Compound, Space group, Theory, Minimum optical phonon frequency ω_min at the Γ point (imaginary modes negative) [cm-1]
orthorhombic Pt-Co-Ga-Al compound PtCo2GaAl2, Cmmm, PET-OMat-S (machine-learned potential), 119.4